Simulation summary

Compound & Space group & System & Functional & Remark & ΔE$_{sub}$ [eV] \\
\hline
monoclinic Si$_2$Zr & C2/c & Sn substitutional on Zr, substituted fraction x = 1/10 & hybrid DFT (HSE06) & doubtful: it includes the strain energy of another functional's geometry & 5.40 \\
rhombohedral As$_3$GaIn$_2$ & R3 & Hf substitutional on In (site 2 of 2), substituted fraction x = 1/8 & PET-OMAD-S (machine-learned potential) & - & 0.01 \\
hexagonal Ge$_3$NiY$_2$ & P6/mmm & Zn substitutional on Ni, substituted fraction x = 1/4 & MACE-MPA-0 (machine-learned potential) & - & 1.01 \\
orthorhombic Ag$_2$S & Cmcm & Pt substitutional on Ag (6-fold site), substituted fraction x = 1/16 & DFT (r2SCAN) & - & 0.76 \\
tetragonal Hf$_4$Mn & I4/m & Zr substitutional on Hf, substituted fraction x = 1/20 & r²SCAN+SOC & doubtful: it includes the strain energy of another functional's geometry & 0.05 \\
tetragonal Ga$_4$IrPd$_3$Y$_2$ & P$\bar{4}$m2 & Pt substitutional on Ir, substituted fraction x = 1/4 & PET-OMat-S (machine-learned potential) & - & -0.54 \\
cubic CoGeMn$_2$ & F$\bar{4}$3m & Ru substitutional on Co, substituted fraction x = 1/8 & DFT (r2SCAN) & doubtful: the cells may be in different spin or electronic states, so their differences needn't come from the stated change & -1.16 \\
monoclinic ordered Cd$_{0.6}$Zn$_{0.4}$S$_{0.6}$Te$_{0.4}$ & Cm & Al substitutional on Cd (site 2 of 3), substituted fraction x = 1/9 & r²SCAN-L & doubtful: it includes the strain energy of another functional's geometry & 0.57 \\